Calculated properties

| formula | case | method | remark | closest bonding distance of adsorbate N to surface Ta [angstrom] |
|---|---|---|---|---|
| NMe3 adsorbed on bare θ-TaN(0001), ending in Ta | not dissociated, surface concentration 1.12E14 cm-2 | rev-vdW-DF2 | the surface is metastable, as it has a lower form | 2.44 |